Computed values

- ruthenium metal (Ru) (space group P6_3/mmc), Ti_Ru + B_i defect complex, 96-site cell, d_pair = 3.31 Å, 3 host neighbors in common, CN(B–Ru) = 6: r²SCAN shortest B-Ru distance 2.01 Å